{"compound": "YMoF6", "space_group": "R-3", "method": "r²SCAN+U", "main component Vzz of the EFG tensor at Y [×10²¹ V/m²]": -0.39, "electric field gradient asymmetry η at the yttrium nucleus": 0.00, "main component Vzz of the EFG tensor at Mo [×10²¹ V/m²]": -0.171, "electric field gradient asymmetry η at the molybdenum nucleus": 0.00, "Mo quadrupolar coupling magnitude [MHz]": 0.091, "highest NQR transition frequency for Mo [MHz]": 0.027}
{"compound": "Ti5MoIr6", "space_group": "No. 71", "method": "DFT-r2SCAN", "mean ε2 over 800–2500 nm (interband only, no Drude term)": 24}